First-principles data

Al2Si2S5O (Cm) by SevenNet-0 (machine-learned potential) => arithmetic mean of the Voigt and Reuss shear moduli 29.54 GPa, Hill-averaged Young's modulus 76.06 GPa, Γ-point frequency of the computational cell's topmost phonon branch 575.7 cm-1, energy of mixing ΔE_mix (reference states: AlSiO3 and AlSiS3, both in space group P-31m) 58.54 meV/atom, ν_VRH 0.287, polycrystalline longitudinal elastic wave velocity vl 6.184 km s⁻¹
Ti4AlAsN2 (P-6m2) by PET-MAD-S 1.6 (machine-learned potential) => arithmetic mean of the Voigt and Reuss shear moduli 105.9 GPa, Hill-averaged Young's modulus 260.3 GPa, C11 273.9 GPa, C12 78.27 GPa, C13 119.5 GPa, C33 261.9 GPa
Nb3Mo (P4/mmm, no. 123) by PET-OMAD-S (machine-learned potential) => arithmetic mean of the Voigt and Reuss shear moduli 34.90 GPa, Hill-averaged Young's modulus 98.04 GPa, Γ-point frequency of the computational cell's topmost phonon branch 239.3 cm-1, ν_VRH 0.405, polycrystalline longitudinal elastic wave velocity vl 4.860 km s⁻¹, S-wave velocity of the polycrystalline material 1.947 km s⁻¹
MgAg5 (F-43m) by MACE-MPA-0 (machine-learned potential) => arithmetic mean of the Voigt and Reuss shear moduli 23.39 GPa, Hill-averaged Young's modulus 63.05 GPa, C11 90.08 GPa, C12 58.43 GPa, C44 30.39 GPa, ν_VRH 0.348
HfNb3Se6 (R-3, no. 148) by MACE-MPA-0 (machine-learned potential) => arithmetic mean of the Voigt and Reuss shear moduli 26.13 GPa, Hill-averaged Young's modulus 65.77 GPa, C11 70.83 GPa, C12 23.59 GPa, C13 33.96 GPa, C33 90.08 GPa
Na2HgGeTeSSe2 (P1, no. 1) by PET-OMAD-S (machine-learned potential) => arithmetic mean of the Voigt and Reuss shear moduli 9.53 GPa, Hill-averaged Young's modulus 25.53 GPa, ν_VRH 0.339, polycrystalline longitudinal elastic wave velocity vl 2.813 km s⁻¹, S-wave velocity of the polycrystalline material 1.387 km s⁻¹, elastic Debye temperature θD 155.2 K
Fe6InSi (P4/mmm, no. 123) by PET-OMat-S (machine-learned potential) => arithmetic mean of the Voigt and Reuss shear moduli 49.41 GPa, Hill-averaged Young's modulus 131.7 GPa, C11 234.9 GPa, C12 42.63 GPa, C13 125.6 GPa, C33 134.0 GPa
TaTiMo2 (Cmmm, no. 65) by PET-OMat-S (machine-learned potential) => arithmetic mean of the Voigt and Reuss shear moduli 45.69 GPa, Hill-averaged Young's modulus 127.0 GPa, ν_VRH 0.389, polycrystalline longitudinal elastic wave velocity vl 4.874 km s⁻¹, S-wave velocity of the polycrystalline material 2.075 km s⁻¹, elastic Debye temperature θD 274.5 K
Cs2KAlH6 (Fm-3m, no. 225) by DFT (r2SCAN) => arithmetic mean of the Voigt and Reuss shear moduli 17.02 GPa, Hill-averaged Young's modulus 41.11 GPa, C11 46.05 GPa, C12 12.14 GPa, C44 17.06 GPa
Cu2HgBr3I (P1) by DFT (PBEsol) => arithmetic mean of the Voigt and Reuss shear moduli 7.95 GPa, Hill-averaged Young's modulus 20.95 GPa, ν_VRH 0.317, polycrystalline longitudinal elastic wave velocity vl 2.256 km s⁻¹, S-wave velocity of the polycrystalline material 1.167 km s⁻¹, elastic Debye temperature θD 127.8 K
CoCuAg8 (Cmmm, no. 65) by PET-OMat-S (machine-learned potential) (remark: not the ground state) => arithmetic mean of the Voigt and Reuss shear moduli 26.19 GPa, Hill-averaged Young's modulus 71.86 GPa, ν_VRH 0.372, polycrystalline longitudinal elastic wave velocity vl 3.605 km s⁻¹, S-wave velocity of the polycrystalline material 1.629 km s⁻¹, elastic Debye temperature θD 214.5 K
LiAgTeBr6 (R3, no. 146) by DFT-LDA => arithmetic mean of the Voigt and Reuss shear moduli 12.41 GPa, Hill-averaged Young's modulus 32.85 GPa, Γ-point frequency of the computational cell's topmost phonon branch 290.1 cm-1, energy of mixing ΔE_mix (reference states: Ag2TeBr6 and Li2TeBr6, both in space group R-3) 3.737 meV/atom, ν_VRH 0.324
Zr2Sn (Cmmm, no. 65) by SevenNet-0 (machine-learned potential) => arithmetic mean of the Voigt and Reuss shear moduli 21.03 GPa, Hill-averaged Young's modulus 58.99 GPa, ν_VRH 0.403, polycrystalline longitudinal elastic wave velocity vl 4.188 km s⁻¹, S-wave velocity of the polycrystalline material 1.690 km s⁻¹, elastic Debye temperature θD 201.4 K
CaPdF6 (Fm-3m, no. 225) by SevenNet-l3i5 (machine-learned potential) => arithmetic mean of the Voigt and Reuss shear moduli 17.74 GPa, Hill-averaged Young's modulus 48.77 GPa, C11 140.0 GPa, C12 26.97 GPa, C44 5.97 GPa, ν_VRH 0.374
ZnHgPb2O6 (R3, no. 146) by DFT (PBEsol) => arithmetic mean of the Voigt and Reuss shear moduli 46.90 GPa, Hill-averaged Young's modulus 125.7 GPa, Γ-point frequency of the computational cell's topmost phonon branch 548.7 cm-1, energy of mixing ΔE_mix (reference states: ZnPbO3 and HgPbO3, both in space group R3c) 9.992 meV/atom, ν_VRH 0.340, polycrystalline longitudinal elastic wave velocity vl 4.461 km s⁻¹
Mg3Y6Cu2Ni (Cmmm, no. 65) by MACE-MPA-0 (machine-learned potential) => arithmetic mean of the Voigt and Reuss shear moduli 24.47 GPa, Hill-averaged Young's modulus 63.31 GPa, Γ-point frequency of the computational cell's topmost phonon branch 209.7 cm-1, energy of mixing ΔE_mix (reference states: MgY2Cu and MgY2Ni, both in space group P4/mmm) -1.097 meV/atom, ν_VRH 0.294, polycrystalline longitudinal elastic wave velocity vl 4.287 km s⁻¹
Ga7P2AsSb4 (R3m) by PET-OMAD-S (machine-learned potential) => arithmetic mean of the Voigt and Reuss shear moduli 30.33 GPa, Hill-averaged Young's modulus 77.20 GPa, C11 101.2 GPa, C12 35.67 GPa, C13 30.60 GPa, C33 113.3 GPa
Al3PAs2 (I-4m2, no. 119) by PET-OMat-S+D3(BJ) (machine-learned potential) => arithmetic mean of the Voigt and Reuss shear moduli 41.55 GPa, Hill-averaged Young's modulus 105.8 GPa, C11 142.1 GPa, C12 32.28 GPa, C13 59.34 GPa, C33 114.0 GPa
Ba2SrHf2O7 (I4/mmm, no. 139) by PET-MAD-S 1.6 (machine-learned potential) => arithmetic mean of the Voigt and Reuss shear moduli 77.01 GPa, Hill-averaged Young's modulus 193.2 GPa, C11 282.9 GPa, C12 60.67 GPa, C13 65.70 GPa, C33 231.7 GPa
MgBe2Zn2S5 (R3m, no. 160) by PET-OMAD-S (machine-learned potential) => arithmetic mean of the Voigt and Reuss shear moduli 32.53 GPa, Hill-averaged Young's modulus 85.44 GPa, C11 124.9 GPa, C12 49.79 GPa, C13 44.64 GPa, C33 160.4 GPa
CsZn4P2As (P4/mmm, no. 123) by PBEsol+SOC (remark: doubtful: differences from other cells or methods may come from unequal k-meshes, smearings or other settings) => arithmetic mean of the Voigt and Reuss shear moduli 24.51 GPa, Hill-averaged Young's modulus 61.24 GPa, C11 97.83 GPa, C12 17.89 GPa, C13 22.23 GPa, C33 56.38 GPa
Ga6NP5 (Pmm2, no. 25) by GFN1-xTB (tight binding) => arithmetic mean of the Voigt and Reuss shear moduli 39.45 GPa, Hill-averaged Young's modulus 99.75 GPa, ν_VRH 0.264, Vickers hardness predicted by an empirical model 5.956 GPa, polycrystalline longitudinal elastic wave velocity vl 5.623 km s⁻¹, S-wave velocity of the polycrystalline material 3.182 km s⁻¹
Ti3Se2S4 (C2/m, no. 12) by HSE06+D3(BJ) => arithmetic mean of the Voigt and Reuss shear moduli 39.01 GPa, Hill-averaged Young's modulus 92.35 GPa, Γ-point frequency of the computational cell's topmost phonon branch 397.6 cm-1, energy of mixing ΔE_mix (reference states: TiSe2 and TiS2, both in space group P-3m1) 3.596 meV/atom, ν_VRH 0.184
Mn4Fe2AlPb (I4/mmm, no. 139) by hybrid DFT (HSE06) (remark: doubtful) => arithmetic mean of the Voigt and Reuss shear moduli 48.88 GPa, Hill-averaged Young's modulus 120.0 GPa, Γ-point frequency of the computational cell's topmost phonon branch 263.2 cm-1, ν_VRH 0.228, polycrystalline longitudinal elastic wave velocity vl 4.443 km s⁻¹, S-wave velocity of the polycrystalline material 2.638 km s⁻¹
Na3Li5S4 (Pm, no. 6) by DFT (PBEsol) => arithmetic mean of the Voigt and Reuss shear moduli 14.66 GPa, Hill-averaged Young's modulus 38.09 GPa, Γ-point frequency of the computational cell's topmost phonon branch 474.9 cm-1, ν_VRH 0.299, polycrystalline longitudinal elastic wave velocity vl 5.298 km s⁻¹, S-wave velocity of the polycrystalline material 2.836 km s⁻¹
RbKSe5 (Cm) by PET-OMat-S (machine-learned potential) => arithmetic mean of the Voigt and Reuss shear moduli 6.90 GPa, Hill-averaged Young's modulus 17.59 GPa, ν_VRH 0.275, polycrystalline longitudinal elastic wave velocity vl 2.387 km s⁻¹, S-wave velocity of the polycrystalline material 1.329 km s⁻¹, elastic Debye temperature θD 139.4 K
In7P6As (R3m, no. 160) by PET-MAD-S 1.6 (machine-learned potential) => arithmetic mean of the Voigt and Reuss shear moduli 28.70 GPa, Hill-averaged Young's modulus 74.81 GPa, C11 108.7 GPa, C12 44.30 GPa, C13 36.94 GPa, C33 116.9 GPa
Hf3TiCN3 (Pmm2, no. 25) by PET-OMAD-S (machine-learned potential) => arithmetic mean of the Voigt and Reuss shear moduli 163.8 GPa, Hill-averaged Young's modulus 401.5 GPa, ν_VRH 0.225, polycrystalline longitudinal elastic wave velocity vl 6.229 km s⁻¹, S-wave velocity of the polycrystalline material 3.709 km s⁻¹, elastic Debye temperature θD 547.9 K
Mg2LuNbO6 (R3, no. 146) by SevenNet-0 (machine-learned potential) => arithmetic mean of the Voigt and Reuss shear moduli 70.02 GPa, Hill-averaged Young's modulus 181.4 GPa, C11 250.4 GPa, C12 113.3 GPa, C13 95.27 GPa, C33 223.8 GPa
Mg4Pd2GaAl (P-6m2, no. 187) by SevenNet-l3i5 (machine-learned potential) => arithmetic mean of the Voigt and Reuss shear moduli 17.17 GPa, Hill-averaged Young's modulus 47.57 GPa, C11 111.2 GPa, C12 82.62 GPa, C13 41.39 GPa, C33 90.09 GPa
InGa4As5 (I-4m2, no. 119) by GFN1-xTB (tight binding) => arithmetic mean of the Voigt and Reuss shear moduli 25.09 GPa, Hill-averaged Young's modulus 65.94 GPa, C11 98.14 GPa, C12 31.84 GPa, C13 47.01 GPa, C33 83.71 GPa
Ca2HfZrN4 (P2/m, no. 10) by PET-OMat-S (machine-learned potential) => arithmetic mean of the Voigt and Reuss shear moduli 123.5 GPa, Hill-averaged Young's modulus 294.9 GPa, Γ-point frequency of the computational cell's topmost phonon branch 604.7 cm-1, ν_VRH 0.194, polycrystalline longitudinal elastic wave velocity vl 7.160 km s⁻¹, S-wave velocity of the polycrystalline material 4.413 km s⁻¹